Simulation summary

Q: What does the study of adsorption in HSE06+D4 (starting from r2SCAN's structures) give for a (111) slab of NbGaGe (Fdd2, no. 43)?
A: The H adsorption energy (HSE06+D4) is -0.53 eV, the N adsorption energy (HSE06+D4) is -1.16 eV and the difference in adsorption energies ΔE$_{ads}$(H) − ΔE$_{ads}$(N) from D4-corrected HSE06 is 0.63 eV.

Q: What does DFT (r2SCAN) give for Y$_2$PtSn (Fm$\bar{3}$m, no. 225)?
A: The magnetic moment per atom is 0.00 μB/atom.